LDA predicts that the (010) surface of Ta2VO6 (C2/m) (7.4 Å film) has an ionisation energy of 3.5 eV.
rVV10 predicts that a sheet of Bi2Sb4STe8 (Cm) (1 layer) has an ionisation energy of 5.3 eV.
HSE gives a nanosheet of InCrS<sub>3</sub> an ionisation energy of 6.8 eV.
AM05 predicts that a (110) slab of ordered Sr<sub>0.75</sub>Ca<sub>0.25</sub>S (No. 123) (8.8 Å film) has an ionisation energy of 4.1 eV.